Calculated properties

PBEsol on HSE06 geometries run on silicon, substitutional gold paired with substitutional gallium (Au(Si)–Ga(Si)), charge 0, spin 1, about C3v symmetry (remark: the ground state is unsure) finished: total net spin on gold atoms = 0.28 electrons, total net spin on gallium atoms = 0.03 electrons, total net spin on silicon atoms = 1.69 electrons
r2SCAN on HSE06 geometries run on wurtzite GaN (space group P63mc), interstitial Au, charge +2, spin 1/2, about Cs symmetry finished: total net spin on gold atoms = 0.11 electrons, total net spin on gallium atoms = -0.01 electrons, total net spin on nitrogen atoms = 0.91 electrons